DFT results

KPb2Br5 (I4/mcm)
functional: PET-OMat-S (machine-learned potential)
formation enthalpy: -1.27 eV atom⁻¹

Sr2HfTiO6 (P4/mmm)
functional: PBEsol
formation enthalpy: -3.34 eV atom⁻¹

MgMnSi2O6 (C2/c)
functional: PBE+U
formation enthalpy: -3.00 eV atom⁻¹

TiGeO4 (F-43m)
functional: r2SCAN
formation enthalpy: -2.44 eV atom⁻¹

Cu2NiIr2Ru3 (C222)
functional: SCAN
remark: doubtful: it includes the strain energy of another functional's geometry
formation enthalpy: 0.15 eV atom⁻¹

NbNa3O8 (I-42m)
functional: PBEsol
formation enthalpy: -1.38 eV atom⁻¹

Ti2PtRh (P4/mmm)
functional: MS2
remark: doubtful: it includes the strain energy of another functional's geometry
formation enthalpy: -0.80 eV atom⁻¹

TaFeBa2O6 (P4/mmm)
functional: LDA
formation enthalpy: -2.93 eV atom⁻¹

CuLi2ClBr2 (P3m1)
functional: r2SCAN+D3(BJ)
remark: doubtful: it includes the strain energy of another functional's geometry
formation enthalpy: -1.42 eV atom⁻¹

rock-salt TcN
functional: PBE
formation enthalpy: 0.50 eV atom⁻¹

BAlAsSb (R3m)
functional: LDA
formation enthalpy: 0.33 eV atom⁻¹

Sn2SeTe3 (P3m1)
functional: optB88-vdW
remark: doubtful: it includes the strain energy of another functional's geometry
formation enthalpy: -0.07 eV atom⁻¹

ReMoS2Se2 (P3m1)
functional: PBE+D3(BJ)
formation enthalpy: -0.56 eV atom⁻¹

In8P3As5 (Pm), ordering with Pm symmetry, 46% of pairs unlike
functional: LDA
remark: doubtful: it includes the strain energy of another functional's geometry
formation enthalpy: -0.20 eV atom⁻¹

Sr2GdMn3O8 (P4/mmm)
functional: PBE+U
formation enthalpy: -2.71 eV atom⁻¹

NiLiCaP2 (I-4m2)
functional: PBEsol
formation enthalpy: -0.89 eV atom⁻¹

VCoRuSi6 (P3m1)
functional: PET-OMat-S (machine-learned potential)
formation enthalpy: -0.27 eV atom⁻¹

MoV2NbO6 (R3)
functional: PBEsol
remark: doubtful
formation enthalpy: -2.16 eV atom⁻¹

MoHfSi (Pnma)
functional: PBE
formation enthalpy: -0.70 eV atom⁻¹

HfZrS4 (R-3m)
functional: AM05
remark: doubtful: it includes the strain energy of another functional's geometry
formation enthalpy: -1.23 eV atom⁻¹

Ga2AlP3 (P63mc)
functional: PBE+D3(BJ)
formation enthalpy: -0.50 eV atom⁻¹

PdNi3SiGe3 (Pm)
functional: PBE
remark: doubtful: it includes the strain energy of another functional's geometry
formation enthalpy: -0.31 eV atom⁻¹

Pb4GeSn3 (P2)
functional: PBEsol
formation enthalpy: 0.21 eV atom⁻¹

NbTaLiKO6 (R3)
functional: PBE
remark: doubtful: it includes the strain energy of another functional's geometry
formation enthalpy: -2.58 eV atom⁻¹